Simulation summary

gaseous TeBr2 by PBE0-D3(BJ) => distance from the central Te to the ligand Br atom 2.474 Å, central Te atomic charge from intrinsic atomic orbitals 0.43 e, Bader partial charge on the Te centre 0.67 e